Computed values

At the DFT-PBEsol level, In$_4$NP$_3$ (#160) ((0001) biaxial strain, ε = +3%) shows a lowest ω$_{opt}$(Γ) (< 0 if imaginary) of 41.27 cm⁻¹.
According to DFT-PBEsol, BeCdHgSe$_3$ (#156) has a lowest ω$_{opt}$(Γ) (< 0 if imaginary) of 24.30 cm⁻¹ and a 300 K lattice thermal conductivity (LTC) transverse to the c axis of 1.270 W m-1 K-1.
According to DFT-r2SCAN, Mg$_4$SnTe$_5$ (#71) has a lowest ω$_{opt}$(Γ) (< 0 if imaginary) of 52.23 cm⁻¹.
At the DFT-HSE06 level, ordered Mg$_{0.5}$Cd$_{0.25}$Hg$_{0.25}$Te (#6) shows a lowest ω$_{opt}$(Γ) (< 0 if imaginary) of 23.27 cm⁻¹.
According to DFT-r2SCAN, B$_5$N$_3$PAs (#44) (at p = 2 GPa) has a lowest ω$_{opt}$(Γ) (< 0 if imaginary) of 181.3 cm⁻¹, an average lattice thermal conductivity at 300 K of 81.73 W m-1 K-1 and a κ$_l$,avg (300 K, no isotope scattering) of 85.93 W m-1 K-1.
At the PET-MAD-S 1.6 (machine-learned potential) level, ordered Hg$_{0.2}$Zn$_{0.8}$S$_{0.2}$Te$_{0.8}$ (#160) (ε_[1-100] = -0.5%, uniaxial) shows a lowest ω$_{opt}$(Γ) (< 0 if imaginary) of 21.64 cm⁻¹.
According to DFT-PBEsol, ordered Ga$_{0.25}$Al$_{0.75}$N (#156) has a lowest ω$_{opt}$(Γ) (< 0 if imaginary) of 129.7 cm⁻¹, an average lattice thermal conductivity at 300 K of 145.6 W m-1 K-1, a 300 K lattice thermal conductivity (LTC) transverse to the c axis of 178.9 W m-1 K-1, a lattice thermal conductivity in the c direction at 300 K of 78.82 W m-1 K-1 and a κ$_l$,avg (300 K, no isotope scattering) of 151.0 W m-1 K-1.
According to DFT-PBEsol, zinc-blende GaN (F-43m) (+1% biaxial strain in the (110) plane) has a lowest ω$_{opt}$(Γ) (< 0 if imaginary) of 519.4 cm⁻¹, an average lattice thermal conductivity at 300 K of 182.3 W m-1 K-1 and a κ$_l$,avg (300 K, no isotope scattering) of 251.4 W m-1 K-1. As measured, unstrained GaN (wurtzite, P63mc) has a thermal conductivity of 2.2 W/(cm K) (300 K).